Simulation summary

Crystal, Symmetry, Case, Theory, Remark, Result
Fe3RuPt4, "I4/mmm, no. 139", -, PBEsol, not the ground state, calculated density 15.93 g cm⁻³; avg. NN distance rNN 2.678 Å; unit-cell parameter a 5.356 Å; c-axis lattice parameter 7.621 Å; average distance between Fe and its 12 nearest neighbours 2.684 Å; average distance between Ru and its 12 nearest neighbours 2.684 Å
GaAl3BAs5, R3m, "+1.5% biaxial strain in the (0001) plane, other dimensions held", DD-r²SCANH+SOC, -, calculated band gap Eg 0.74 eV
Ni2PtMn, P4/mmm, -, r2SCAN, -, calculated density 12.15 g cm⁻³; avg. NN distance rNN 2.608 Å; unit-cell parameter a 3.691 Å; c-axis lattice parameter 3.687 Å; mean distance d_avg of the 12 nearest atoms from the Mn site 2.609 Å
TiMo2Al9, "Fmmm, no. 69", -, PBEsol, -, minimum optical phonon frequency ω_min at the Γ point (imaginary modes negative) 75.56 1/cm
AlB2N3, "I-4m2, no. 119", -, r2SCAN, -, unit-cell parameter a 2.713 Å; c-axis lattice parameter 11.89 Å; calculated density 3.440 g cm⁻³; avg. NN distance rNN 1.649 Å; shortest N–neighbor distance in the first coordination shell 1.613 Å; d_max from N to its first coordination shell 1.620 Å
BaIrSnO6, P312, on the lattice of BaIrGeO6, mBEEF, -, density of electronic states g(E) within roughly 0.2 eV on either side of the Fermi level 0.181 states/eV per atom; spin polarization near the Fermi level 83.66 %; largest single-site spin moment (m_max) 1.498 μB
Mg3BN3, P4/mmm, started as P4/mmm, AM05, without LO-TO splitting, maximum zone-center phonon frequency (no LO-TO splitting) 1745 1/cm
BaPd2Sn2, "C2/m, no. 12", -, MACE-MPA-0 (machine-learned potential), -, bulk elastic modulus 51 GPa
CdZn3Se4, R3m, +1.2% biaxial strain in the (11-20) plane, r2SCAN, without LO-TO splitting, maximum zone-center phonon frequency (no LO-TO splitting) 231 1/cm
CuIn2, "Fm-3m, no. 225", -, PBEsol, -, room-temperature resistivity 4.7 μΩ-cm
Au3VTe4, P-43m, -, LAK, -, harmonic average of the effective mass of holes over crystal directions 0.294 m_0
CoRu3Ni4, "P4/mmm, no. 123", -, PBEsol, without LO-TO splitting, maximum zone-center phonon frequency (no LO-TO splitting) 260 1/cm
HfSnSe4, "P-1, no. 2", -, rVV10, -, mean atomic volume 26.7 Å³ per atom
MgAg2Te2, "P-3m1, no. 164", -, HSE06, -, calculated band gap Eg 1.24 eV
Cd4ZnSe2Te3, "R3m, no. 160", -, Stillinger-Weber (force field), -, bulk elastic modulus 49 GPa
In2Ga2S3Se, "P3m1, no. 156", at 1.5 GPa, HSE06+D3, -, minimum optical phonon frequency ω_min at the Γ point (imaginary modes negative) 19.56 1/cm
GaIn2As2Sb, P3m1, -, HSE06, -, density of electronic states g(E) within roughly 0.2 eV on either side of the Fermi level 0.038 states/eV per atom
L12 YTl3, -, -, r2SCAN, without LO-TO splitting, maximum zone-center phonon frequency (no LO-TO splitting) 125 1/cm
AgInSeS, "Pm, no. 6", -, PET-OMat-S (machine-learned potential), -, bulk elastic modulus 41 GPa
TiV2Ga4, "I4/mmm, no. 139", -, HSE06, -, bulk elastic modulus 146 GPa
Ti3Si4C7, R3m, -, PBEsol, -, C13 97.27 GPa; C33 402.8 GPa; C44 10.62 GPa; isotropic Poisson ratio (VRH) 0.374
NaYRuH6, F-43m, -, MACE-MPA-0 (machine-learned potential), -, mean atomic volume 9.6 Å³ per atom
Cu2Ga2Ge, "P-3m1, no. 164", -, MACE-MPA-0 (machine-learned potential), -, minimum optical phonon frequency ω_min at the Γ point (imaginary modes negative) 50.62 1/cm
MgAg2SnTe4, "I-4, no. 82", -, rev-vdW-DF2, -, ΔHf -0.27 eV atom⁻¹
hexagonal Mn3Ge, "P63/mmc, no. 194", +1.6% biaxial strain in the (0001) plane, r2SCAN, -, mean atomic volume 14.5 Å³ per atom
NaKCd2As2, "P4mm, no. 99", -, r2SCAN, -, calculated density 4.676 g cm⁻³; avg. NN distance rNN 2.955 Å; unit-cell parameter a 4.488 Å; c-axis lattice parameter 7.701 Å; mean distance d_avg of the 9 nearest atoms from the Na site 3.368 Å
LaCoC2, "Amm2, no. 38", -, r2SCAN, -, mean atomic volume 13.6 Å³ per atom
MgZnSn2O6, R3, -, HISS, -, mean atomic volume 11.1 Å³ per atom
Sn5MgS4Te2, "P3m1, no. 156", -, HSE06, -, me* 0.41 m_0
3R-molybdenum(IV) sulfide, "R3m, no. 160", "+2% uniaxial strain along [1-100], other dimensions held", HSE06+D3, -, "calculated lowest direct bandgap 2.143 eV; elastic strain energy 4.869 meV per atom; σ (uniaxial, tension positive) 4.628 GPa"
CsRbH4N2, "Pm, no. 6", -, PBEsol, without LO-TO splitting, maximum zone-center phonon frequency (no LO-TO splitting) 3347 1/cm
Nb2TiAlC2, "P63mc, no. 186", -, HSE06, -, calculated band gap Eg 0.00 eV